formula & symmetry & method & result & measured \\
\hline
Ti₃Te & I4/mcm, no. 140 & r²SCAN & density 6.23 g/cm3; cohesive energy of the solid 4.45 eV atom⁻¹; DOS(EF) 0.739 per eV per atom & - \\
ScCu₄B & R3m, no. 160 & r²SCAN & density 7.26 g/cm3; decomposition energy (negative if stable) 236 meV per atom; cohesive energy of the solid 4.37 eV atom⁻¹; DOS(EF) 0.09 per eV per atom & - \\
Ba2HfOF6 & Cmcm & r²SCAN & density 6.35 g/cm3; decomposition energy (negative if stable) 274 meV per atom; cohesive energy of the solid 5.73 eV atom⁻¹ & - \\
Bi₂Ge₂Te₅ & P3̄m1, no. 164 & LDA & density 7.58 g/cm3 & density = 7.17 g/cm³ (trigonal, 293 K, from X-ray cell) \\
Na₄Ni₃FeO₈ & R3̄m, no. 166 & r2SCAN+U & density 4.65 g/cm3; decomposition energy (negative if stable) 33 meV per atom; DOS(EF) 0.35 per eV per atom & - \\
SrMnIrO₆ & P312, no. 149 & r²SCAN & density 5.98 g/cm3; decomposition energy (negative if stable) -20 meV per atom; cohesive energy of the solid 5.04 eV atom⁻¹ & - \\
RhSbTe & P2₁3, no. 198 & GGA-PBE & density 8.60 g/cm3; decomposition energy (negative if stable) -55 meV per atom; cohesive energy of the solid 4.10 eV atom⁻¹ & RhSbTe (pyrite type): density = 8.96 g/cm³ (298 K, X-ray density) \\
BaRuZnSb₂ & P4/nmm, no. 129 & r²SCAN & density 6.90 g/cm3; cohesive energy of the solid 3.55 eV atom⁻¹; DOS(EF) 0.249 per eV per atom & - \\